Calculated properties

Task: estimate the r²SCAN result for the (112) surface of calcium copper gold silicide (CaCuAuSi2) (I-4m2) (Si termination above CaCuAu).
Answer: WF 4.33 eV

Q: What does r²SCAN give for intermetallic Nb3Rh(100) (Pm-3n) (half a plane of Nb termination above Nb2Rh)?
A: The WF is 4.07 eV.

Q: What does r²SCAN give for Fe2La2Si2C(100) (C2/m) (half a plane of C termination above La)?
A: The WF is 2.29 eV.

Q: What does r²SCAN give for the (10-11) surface of iron niobium sulfide (FeNb4S8) (P63/mmc) (half a plane of Fe termination above 2 S, 2 S and 4 Nb)?
A: The WF is 5.47 eV.

Task: estimate the r²SCAN result for intermetallic Y2PdCuAl4(100) (Amm2) (Al termination above Al and YPd).
Answer: WF 4.14 eV

Q: What does r²SCAN give for the (101) surface of nickel germanide (Ni3Ge2) (Pmma) (half a plane of Ge termination above 2 Ni)?
A: The WF is 4.48 eV.